DFT results

transition-state theory on r²SCAN+rVV10 (no better than guessing on published processes) gives the initial uptake of bis(ethylcyclopentadienyl)ruthenium after the inhibitor (dimethylamino)trimethylsilane (100 Pa; a layer with a one-molecule gap in each cell wherever it stays, which leaves SiOCH with none) on pristine Mo(110) against a methylated amorphous SiO2 model of SiOCH bearing 2.8 Si-CH3 and 1.4 OH groups per nm² (precursor partial pressure 10 Pa) (remark: this method missed its lab check on sticking probabilities; first steps on ideal surfaces, not a film's selectivity; one patch of a glass that a learned potential made; the limits are for a further step that takes 1 s or no time; the slab may have a lower form; this approach missed its lab check on selectivity; uptake on Mo(110) may be too high; uptake on SiOCH may be too high) a lower bound on the orders of magnitude by which uptake is faster on Mo(110) than on SiOCH at 150 °C of 18.8 and an upper bound on log10 of the uptake-rate ratio, Mo(110) to SiOCH, at 150 °C of 22.8.